First-principles data

| Formula | Symmetry | Case | Functional | Remark | Result |
|---|---|---|---|---|---|
| InAl4P5 | I-4 | (100) surface, 13.1 Å film | r²SCAN+D3(BJ)-ATM | - | calculated minimum direct energy gap 1.056 eV |
| monoclinic Pt5Ti5Ge3Si2 | Cm | Ga substitutional on Si (Ga(Si)) (site 2 of 2), 1 in every 6 substituted | hybrid DFT (HSE06) | - | calculated widest gap in the density of states around E_F 1.507 eV; calculated electronic gap between occupied and empty levels 0.000 eV |
| orthorhombic BiMg2Rb2As | Imma | - | DFT (PBEsol) | - | enthalpy of formation -0.57 eV atom⁻¹ |
| tetragonal VO2 | I4/m | (100) surface, slab thickness = 15.0 Å | DFT (PBEsol) | - | net magnetization 0.33 μB per atom |
| tetragonal Bi8Ni3La4 | P-4m2 | - | DFT (r2SCAN) | - | cell length a 4.584 Å; c-axis length 19.95 Å |
| orthorhombic Au2Pt2Mg7 | Imm2 | - | PET-MAD-S 1.6 (machine-learned potential) | - | enthalpy of formation -0.65 eV atom⁻¹ |
| Ta2Nb5 | I4/mmm | neutral Nb vacancy (site 1 of 3), 35-atom cell, Nb-rich | PET-OMAD-S (machine-learned potential) | - | formation energy E_f 2.67 eV |
| tetragonal Co2BaB2 | I4/mmm | neutral C interstitial defect (C(i)), 25-site supercell, all Δμ = 0 relative to the elemental phases | DFT (r2SCAN) | - | formation energy E_f 0.94 eV |
| hexagonal ZnSnSe2 | P6_3mc | free-standing 2D crystal, 1 ML | r²SCAN-L | doubtful: it includes the strain energy of another functional's geometry | enthalpy of formation -0.47 eV atom⁻¹ |
| MgZr2ScRu2 | I4mm | - | PET-MAD-S 1.6 (machine-learned potential) | - | shear sound speed (polycrystalline) 2.738 km s⁻¹; θ_D from elastic constants 340.3 K |
| tetragonal Ni3Ir | P4/mmm | (110) surface, slab thickness = 5.5 Å | DFT (r2SCAN) | - | surface energy per unit area 2.60 J/m² |
| trigonal HgCdBeS3 | P3m1 | (11-20) surface, slab thickness = 7.8 Å | hybrid DFT (HSE06) | - | calculated band-gap energy 2.58 eV |
| Na2AcBiSe4 | P2/m | - | r²SCAN+D3(BJ)-ATM | - | calculated widest gap in the density of states around E_F 1.800 eV; calculated electronic gap between occupied and empty levels 1.800 eV |
| monoclinic BiNi2SbP2 | P2_1 | - | hybrid DFT (HSE06) | - | density of states N(E) averaged over approximately E_F ± 0.4 eV 0.251 states/eV per atom |
| tetragonal Cu2CoZr | I4/mmm | (100) surface, slab thickness = 7.2 Å | DFT (PBEsol) | - | WF 4.23 eV |
| monoclinic Y6CSe5 | C2/m | - | DFT (PBEsol) | - | θ_D from elastic constants 345.0 K |
| trigonal HgCd5S2Te4 | P3m1 | Bi substitutional on Te (Bi(Te)) (site 4 of 4), 1 in every 12 substituted | PBE0 | doubtful: a missing or small moment may come from starting with too little spin, or none | net spin magnetic moment per cell 0.000 μ_B; largest on-site spin moment 0.000 μ_B |
| CaIrO3 | Cmcm | (110) surface, 12.1 Å film | MACE-MPA-0 (machine-learned potential) | - | surface energy per unit area 1.47 J/m² |
| Pt5Cu2Ga | Pbam | - | PET-OMAD-S (machine-learned potential) | - | lowest zone-center optical phonon frequency (negative if imaginary) 40.95 1/cm |
| monoclinic ordered Ge0.5Si6.5C | Cm | neutral O interstitial defect (O(i)), calculated in a cell of 32 atoms | DFT (r2SCAN) | - | density of states N(E) averaged over approximately E_F ± 0.4 eV 0.076 states/eV per atom |
| orthorhombic AlGaPdRu | Pmmm | neutral vacant Pd site (Va(Pd)), calculated in a cell of 32 atoms | DFT (r2SCAN) | - | density of states N(E) averaged over approximately E_F ± 0.4 eV 0.267 states/eV per atom |
| monoclinic Al2NiPt3 | C2/m | - | SOGGA | - | density of states N(E) averaged over approximately E_F ± 0.4 eV 0.407 states/eV per atom |
| Zn3V2O8 | Cmce | Te substituting for V, 1 in 4 | optB86b-vdW | - | net spin magnetic moment per cell 1 μ_B; largest on-site spin moment 0.259 μ_B |
| cubic Mo3Nb | Fm-3m | - | DFT (PBEsol) | - | calculated band-gap energy 0.00 eV |
| GaSF | - | free-standing 2D crystal | WC | doubtful | electron affinity (EA) 3.76 eV |
| tetragonal Fr2PoCl4Br2 | I4/mmm | neutral vacant Br site (Va(Br)), calculated in a cell of 36 atoms | hybrid DFT (HSE06) | doubtful | calculated widest gap in the density of states around E_F 1.588 eV |
| Np2Ni2In | P4/mbm | - | HSEsol | not the ground state | calculated band-gap energy 0.00 eV |
| tetragonal Pb2AcNaSe4 | I-4m2 | - | SevenNet-l3i5 (machine-learned potential) | - | compression modulus 39 GPa |
| orthorhombic SnAg2Se3 | Cmc2_1 | (010) surface, slab thickness = 3.7 Å | hybrid DFT (HSE06) | - | avg. NN distance r_NN 2.507 Å; geometric slab thickness excluding atomic radii 1.968 Å; minimum atomic pair distance r_min 2.457 Å |
| hexagonal Ta5CN4 | P-6m2 | neutral vacant Ta site (Va(Ta)) (site 1 of 3), calculated in a cell of 40 atoms | TPSS | - | density of states N(E) averaged over approximately E_F ± 0.4 eV 0.266 states/eV per atom |
| monoclinic Cd2Mg2Se3Te | C2 | Sb substitutional on Se (Sb(Se)) (site 2 of 2), 1 in every 12 substituted | DFT (r2SCAN) | - | substitution energy 2.94 eV |
| PbMn2Br6 | C2/m | - | optB86b-vdW+U | - | largest on-site spin moment 4.604 μ_B |